First-principles data

InGa2AlO6 (space group R3) / DFT (PBEsol) / density ρ: 6.168 g/cc / mean nearest-neighbour distance: 1.937 Å / cell parameter a: 5.078 Å / c-axis length: 13.64 Å / In-site bond length averaged over the 6 nearest neighbours: 2.174 Å
Cd5SeTe4 (space group I-4) / PET-OMat-S+D3(BJ) (machine-learned potential) / formation enthalpy: -0.39 eV per atom
CeNi4Si (space group Cmmm), +0.75% (001) biaxial strain / DFT (PBE) / calculated Eg: 0.00 eV
NaV2S4 (space group P2/m) / DFT (PBE) / net magnetic moment μ: 0.06 μB/atom
MgZn2O3 (space group C2) / DFT (PBE) / Mg-site bond length averaged over the 4 nearest neighbours: 1.984 Å
Co (space group Fd-3m) / WC / average DOS within approximately ±0.2 eV of the Fermi level: 1.277 states/eV per atom / spin polarization around the Fermi energy: -60.34 % / maximum atom-resolved spin moment: 1.760 μ_B [lab value: Co (phase not stated): ordered moment 1.71 μB (for Co, net of 3d and 4s parts, neutron diffraction)]
bct Sn (space group I4/mmm), started as I4/mmm / optB88-vdW (remark: doubtful: it includes the strain energy of another functional's geometry) / total energy relative to the beta-tin structure: 39.51 meV per atom
AgInOS (space group P3m1), pressure: 4 GPa / DFT (PBE) / cell parameter a: 3.699 Å / c-axis length: 6.459 Å / density ρ: 5.875 g/cc / mean nearest-neighbour distance: 2.293 Å / shortest bond length from O to its first coordination sphere: 2.192 Å / maximum first-shell O–neighbour separation r_max: 2.369 Å